When Pt4Cu7 (space group P1) is calculated with DFT (r2SCAN), the Pt 5d orbital occupancy per atom is 9.2, the centroid of the occupied Pt 5d PDOS (EF = 0) is -3.35 eV, the Cu 3d orbital occupancy per atom is 9.8 and the centroid of the occupied Cu 3d PDOS (EF = 0) is -2.61 eV. We ran DFT (r2SCAN) on LaMgCuAg (space group F-43m) and found that its La 5d orbital occupancy per atom is 2.9, its centroid of the occupied La 5d PDOS (EF = 0) is -1.78 eV, its La 4f orbital occupancy per atom is 0.1, its centroid of the occupied La 4f PDOS (EF = 0) is -1.98 eV, its Cu 3d orbital occupancy per atom is 9.7 and its centroid of the occupied Cu 3d PDOS (EF = 0) is -2.74 eV. When rhombohedral intermetallic Ti₂Co₃Ni (space group R3̄m) is calculated with DFT (r2SCAN), the Ti 3d orbital occupancy per atom is 2.9, the centroid of the occupied Ti 3d PDOS (EF = 0) is -2.18 eV, the Co 3d orbital occupancy per atom is 7.8, the centroid of the occupied Co 3d PDOS (EF = 0) is -2.90 eV, the Ni 3d orbital occupancy per atom is 8.8 and the centroid of the occupied Ni 3d PDOS (EF = 0) is -2.41 eV. We ran DFT (r2SCAN) on tetragonal LiAcAsH (space group P4/nmm) and found that its Ac 6d orbital occupancy per atom is 1.9, its Ac 5f orbital occupancy per atom is 0.4, its DOS-weighted average of E − E_VBM over occupied Ac 5f states is -2.54 eV, its As 4s orbital occupancy per atom is 1.5, its DOS-weighted average of E − E_VBM over occupied As 4s states is -9.74 eV and its As 4p orbital occupancy per atom is 4.1. We ran r2SCAN+rVV10 on monoclinic Cs₂Ce₂PuSe₆ (cesium cerium plutonium selenide) (space group C2/m) and found that its Cs 5p orbital occupancy per atom is 6.0, its centroid of the occupied Cs 5p PDOS (EF = 0) is -8.80 eV, its Ce 5d orbital occupancy per atom is 1.9, its Ce 4f orbital occupancy per atom is 1.1, its centroid of the occupied Ce 4f PDOS (EF = 0) is -0.55 eV and its Pu 6d orbital occupancy per atom is 2.1. When tetragonal ErSF (space group P4/nmm) is calculated with DFT (r2SCAN), the Er 5d orbital occupancy per atom is 1.5, the DOS-weighted average of E − E_VBM over occupied Er 5d states is -4.07 eV, the S 3p orbital occupancy per atom is 4.7, the DOS-weighted average of E − E_VBM over occupied S 3p states is -1.95 eV, the F 2p orbital occupancy per atom is 5.6 and the DOS-weighted average of E − E_VBM over occupied F 2p states is -6.10 eV. We ran DFT (r2SCAN) on orthorhombic SrCoGe₃ (strontium cobalt germanide) (space group Cmmm) and found that its Co 3d orbital occupancy per atom is 8.0, its centroid of the occupied Co 3d PDOS (EF = 0) is -1.78 eV, its Ge 4s orbital occupancy per atom is 1.5, its centroid of the occupied Ge 4s PDOS (EF = 0) is -8.50 eV, its Ge 4p orbital occupancy per atom is 2.9 and its centroid of the occupied Ge 4p PDOS (EF = 0) is -2.86 eV. We ran DFT (r2SCAN) on Ce2AcCuN4 (space group Cmcm) and found that its Ac 6d orbital occupancy per atom is 1.4, its DOS-weighted average of E − E_VBM over occupied Ac 6d states is -2.15 eV, its Ac 5f orbital occupancy per atom is 0.4, its DOS-weighted average of E − E_VBM over occupied Ac 5f states is -1.89 eV, its N 2p orbital occupancy per atom is 3.9 and its DOS-weighted average of E − E_VBM over occupied N 2p states is -1.91 eV. When monoclinic Rb₆Au₃IBr₂ (space group C2/m) is calculated with r2SCAN+rVV10, the Br 4p orbital occupancy per atom is 5.8 and the DOS-weighted average of E − E_VBM over occupied Br 4p states is -1.47 eV. When monoclinic ordered Ag₃In₁.₅Al₀.₅ (space group P2₁/m) is calculated with DFT (r2SCAN), the Al 3p orbital occupancy per atom is 2.5 and the centroid of the occupied Al 3p PDOS (EF = 0) is -3.68 eV. When cubic intermetallic FeCoIrGa (space group F4̄3m) is calculated with DFT (r2SCAN), the Fe 3d orbital occupancy per atom is 6.5, the centroid of the occupied Fe 3d PDOS (EF = 0) is -3.77 eV, the Co 3d orbital occupancy per atom is 7.8, the centroid of the occupied Co 3d PDOS (EF = 0) is -2.32 eV, the Ir 5d orbital occupancy per atom is 8.1 and the centroid of the occupied Ir 5d PDOS (EF = 0) is -3.44 eV. When orthorhombic BaInF₅ (barium indium fluoride) (space group Immm) is calculated with DFT (r2SCAN), the F 2p orbital occupancy per atom is 5.7 and the DOS-weighted average of E − E_VBM over occupied F 2p states is -1.08 eV.